Ce in place of Hf at the head-to-tail 90° domain wall on (011) in polar orthorhombic (Pca21) HfO2, a twin that exchanges b and c, by the operation (a,c,b), charge 0, defect at (0, 0, 0) of the non-polar parent's cell, one defect per 74 Å² of wall / LDA on r²SCAN+rVV10 geometries (remark: not checked against measurements; the wall slides freely from some places) / Eb to the domain wall (positive if attractive) 0.118 eV
InGaZnO₄ (R3m) with [Hf_Zn] = 7.7×10²⁰ cm⁻³ (6.25% of all Zn sites), crystal with Ga and Zn in separate layers, periodic array of neutral dopants, at the undoped r2SCAN lattice, no spin-orbit coupling / TASK on r²SCAN geometries (remark: the same calculation in HSE06 missed its lab check) / calculated energy gap change due to doping, between the band edges of host character -0.010 eV
bare Rh(111) surface, surface Rh atom (bonded to 9 Rh, and to C of the adsorbate; level with the adsorbate-free surface's top heavy atom; one of 6 alike) beside reacted InMe3 (split into CH3In (on Rh) and 2 × CH3 (on Rh)), coverage 1.01 per nm² / RPBE ΔSCF on r²SCAN+rVV10 geometries (remark: its lab check passed, but had no case like this; other products may be lower) / Rh 3d5/2 XPS peak position on a Fermi-referenced binding-energy scale calibrated with one measured line 306.96 eV / ΔEB(Rh 3d5/2) relative to the substrate line -0.26 eV
reaction RuH₂(CO)₂(g) + e⁻ → RuH₂(CO)(g) + CO⁺(g) + 2e⁻ / r²SCAN-D4//ωB97X-D3(BJ) (remark: not checked against measurements) / thermochemical threshold Eth(0 K) 15.75 eV